DFT results

At the DFT (r2SCAN) level, Mn6CrTi5 in Immm ([010] axis strained uniaxially by +3%) shows a maximum distance from Ti to its first-shell neighbors of 3.023 Å and a mean transverse normal strain of -0.704 %.
At the DFT (r2SCAN) level, In2Ti5 in C2/m ([001] axis strained uniaxially by -2%) shows a maximum distance from Ti to its first-shell neighbors of 3.208 Å and a mean transverse normal strain of 0.733 %.
According to DFT (r2SCAN), Al2Ti in Pmmn (+1.5% equibiaxial strain in (001)) has a maximum distance from Ti to its first-shell neighbors of 3.130 Å and an out-of-plane strain normal to (001) of -0.774 %.
According to DFT (r2SCAN), Ni5Ti in Cmmm has a maximum distance from Ti to its first-shell neighbors of 2.532 Å.
At the hybrid DFT (HSE06) level, Ti2In2O7 in C2/m (-1% equibiaxial strain in (001)) shows a maximum distance from Ti to its first-shell neighbors of 1.880 Å and an out-of-plane strain normal to (001) of 1.090 %.
At the r2SCAN+D3(BJ) level, TiTeSe2 in Pm (+3.6% strain along [100], no Poisson relaxation) (remark: doubtful) shows a maximum distance from Ti to its first-shell neighbors of 3.261 Å.
At the DFT-PBEsol level, Ti5Co6Ta in Cmmm shows a maximum distance from Ti to its first-shell neighbors of 2.587 Å.
At the DFT (r2SCAN) level, Ta2TiZrN4 in Pmm2 shows a maximum distance from Ti to its first-shell neighbors of 2.248 Å.
At the DFT-PBEsol level, CdTiO3 in Pna21 (-0.75% biaxial strain in the (010) plane) shows a maximum distance from Ti to its first-shell neighbors of 2.026 Å and an out-of-plane strain normal to (010) of 0.629 %.
According to DFT (r2SCAN), Al5Rh2Ti in Cm ([001] axis strained uniaxially by +1.6%) has a maximum distance from Ti to its first-shell neighbors of 3.377 Å and a mean transverse normal strain of -0.538 %.
According to DFT (r2SCAN), W4TiTa in C2/m ([010] axis strained uniaxially by +1.6%) has a maximum distance from Ti to its first-shell neighbors of 2.801 Å and a mean transverse normal strain of -0.499 %.
At the DFT-PBEsol level, TiCo6Al6 in Immm (+1% biaxial strain in the (001) plane) shows a maximum distance from Ti to its first-shell neighbors of 3.139 Å and an out-of-plane strain normal to (001) of -0.778 %.